Calculated properties

At the r2SCAN meta-GGA level, tetragonal VAgAu2 in #123 shows an elastic constant (C11) of 175 GPa, an elastic constant (C12) of 93.6 GPa, an elastic constant (C13) of 114 GPa, an elastic constant (C33) of 180 GPa, an elastic constant (C44) of 60.8 GPa and an elastic constant (C66) of 34.9 GPa.
At the r2SCAN meta-GGA level, trigonal SrRh2O6 in #162 shows a net magnetic moment of 0.00 μB per atom.
According to r2SCAN meta-GGA, orthorhombic Mn2ZnN in #63 has a field gradient Vzz (Mn) of 1.72 ×10²¹ V/m², a field gradient's asymmetry (Mn) of 0.45, a quadrupole coupling size (Mn) of 13.8 MHz, a highest NQR line (Mn) of 3.98 MHz, a field gradient Vzz (Zn) of -4.96 ×10²¹ V/m² and a field gradient's asymmetry (Zn) of 0.03.
At the r2SCAN meta-GGA level, cubic HfNiPtIn in #216 shows a plasma frequency of 4.91 eV, a rms Fermi velocity of 5.14 ×10⁵ m/s and a resistivity times mean free path of 10.7 ×10⁻¹⁶ Ω m².